formula; case; method; remark; result
rutile germanium dioxide; (N_O–N_O) defect complex, 0 charge state, total spin 1, close to C2h; DD-PBE0 on HSE06 geometries; -; "net unpaired spin on all germanium atoms combined -0.04 electrons; net unpaired spin on all nitrogen atoms combined 1.80 electrons; net unpaired spin on all oxygen atoms combined 0.24 electrons"
diamond-cubic germanium; Y_Ge center, q = 0, S = 1/2, nearly C_3v, lattice parameters fixed at experimental values; PBEsol on HSE06 geometries; "this charge is never the stable one; probably depends on the cell's size; sensitive to the k-mesh"; "net unpaired spin on all germanium atoms combined 0.98 electrons; net unpaired spin on all yttrium atoms combined 0.01 electrons"